Compound & Space group & Case & Method & Electron affinity [eV] \\
\hline
Ba$_{2}$GeTe$_{2}$Se$_{2}$(10$\bar{4}$) surface & P2$_{1}$/m & terminated by Ba$_{0.5}$Te$_{0.5}$ (out of Ba$_{2}$GeTe$_{2}$Se$_{2}$) over half a layer of Ba$_{2}$GeTe$_{2}$Se$_{2}$, Ba$_{1.5}$GeTe$_{1.5}$Se$_{2}$ (out of Ba$_{2}$GeTe$_{2}$Se$_{2}$) and Ba$_{2}$GeTe$_{2}$Se$_{2}$, from the bulk band edges & HSE06 & 2.20 \\
Sr$_{3}$BaO$_{4}$(110) surface & Pm$\bar{3}$m & terminated by half a layer of Sr$_{2}$O$_{2}$ over BaSrO$_{2}$, from the bulk band edges & HSE06 & -0.06 \\
Mn$_{3}$Cs$_{2}$Te$_{4}$(011) surface & Ibam & terminated by Mn over Te, from the bulk band edges & r2SCAN+rVV10 & 3.37 \\
Bi$_{3}$TeO$_{9}$B(11$\bar{2}$0) surface & P6$_{3}$ & terminated by Bi over Bi and 2 O, from the bulk band edges & HSE06 & 2.76 \\